Computed values

At the PET-OMAD-S (machine-learned potential) level, PdPtSi$_{4}$ (P4/mmm) shows a bulk modulus B$_{0}$ of 140 GPa. According to DFT-HSE06, ordered Ta$_{0.5}$Nb$_{0.5}$Pt (C2/m) (under biaxial strain of +2.4% in the (001) plane) has a frequency of the lowest Γ-point optical mode (negative values denote imaginary frequencies) of 46.51 cm⁻¹. According to DFT (LDA), ZnCuIr$_{2}$ (P4mm) ([100] axis strained uniaxially by -1.5%) has a DOS within ~0.2 eV of E$_{F}$ of 0.696 states/eV per atom, a mean Fermi velocity ⟨v$_{F}$⟩ of 3.779 10⁵ m/s, an E$_{strain}$ of 2.526 meV atom⁻¹ and a uniaxial stress (tension positive) of -4.395 GPa. At the r2SCAN+D3(BJ) level, RbHS (Cmcm) (ε$_{biax}$ = +2% in the (001) plane, all other strains zero) (remark: without LO-TO splitting) shows an ω$_{max}$(Γ) of 2640 cm⁻¹. According to HSE12s+SOC, ZrSc$_{2}$Mg (P4/mmm) has a calculated energy gap of 0.0 eV. According to DFT-HSE06, Pd$_{3}$W (I4/mmm) (pressure: 2.5 GPa) has a mean atomic volume of 14 A^3/atom. At the PET-OMAD-S (machine-learned potential) level, Hg4ZnSe2Te3 (Imm2) (+3% shear strain between [001] and [010]) (remark: without LO-TO splitting) shows an ω$_{max}$(Γ) of 183 cm⁻¹. According to GLLB-SC, MgGePAs (I2$_{1}$2$_{1}$2$_{1}$) has a m$_{e}$* of 0.42 m₀.